DFT results

InBa2O [Cmcm] by r2SCAN+rVV10 -> states at the Fermi level per eV per atom of its element (Ba 5d) 0.42, states at the Fermi level per eV per atom of its element (In 5s) 0.025, states at the Fermi level per eV per atom of its element (In 5p) 0.30, states at the Fermi level per eV per atom of its element (O 2p) 0.017
Al5RhCo4 [P4/mmm] by DFT (r2SCAN) (remark: metallic, and in good metals electrons carry most of the heat) -> bulk over shear modulus 1.51, longitudinal sound speed 7.31 km/s, transverse sound speed 4.33 km/s, mean sound speed 4.80 km/s, Debye temperature 628 K, minimum lattice thermal conductivity 1.7 W/(m K)
Ni5Mg2P3 [Cmc21] by DFT (r2SCAN) -> resistivity times mean free path along worst axis 44.1 ×10⁻¹⁶ Ω m²
PuYRbBr6 [P-31c] by r2SCAN+rVV10 shifted to the HSE06 gap -> refractive index at long wavelengths 1.91, electronic permittivity 3.63, refractive index at 589 nm 1.48, birefringence at long wavelengths 0.204, birefringence at 589 nm 0.467, onset of direct absorption at 1 per μm 1.68 eV
AlSc6Sb2 [P-62m], 121Sb Mössbauer parameters by DFT (r2SCAN) -> isomer shift against InSb (Sb) 1.89 mm/s, quadrupole coupling (Sb) -1.20 mm/s, field gradient Vzz (Sb) 2.75 ×10²¹ V/m², field gradient's asymmetry (Sb) 0.00
V3Si2O8 [Pc] by r2SCAN+U -> elastic constant (C11) 344 GPa, elastic constant (C12) 123 GPa, elastic constant (C13) 125 GPa, elastic constant (C22) 341 GPa, elastic constant (C23) 99.1 GPa, elastic constant (C33) 303 GPa
ErPrCs2Se4 [P2/m] by r2SCAN+rVV10 shifted to the HSE06 gap (remark: 4f levels left out) -> calculated onset above band gap 0.52 eV, onset of direct absorption at 10 per μm 3.26 eV, direct absorption at 589 nm 0.00 per μm, efficiency of an ideal solar cell 0.5 μm thick by direct absorption 4.2 %
Fe16U6Si7C [Fm-3m] by DFT (r2SCAN) -> mean Bader charge (U) 1.25 e, mean Bader charge (Fe) -0.10 e, mean Bader charge (Si) -0.61 e, mean Bader charge (C) -1.68 e